HfPd2Al5 in I4/mmm, tetragonal
functional: r2SCAN
real part of the dielectric constant at a wavelength of 633 nm: 5.1
ε″(633 nm): 28

Sc6In5Ga in Cmmm, orthorhombic
functional: r2SCAN
Bader partial charge averaged over Sc sites: 1.27 e
Bader partial charge averaged over In sites: -1.26 e
Bader partial charge averaged over Ga sites: -1.33 e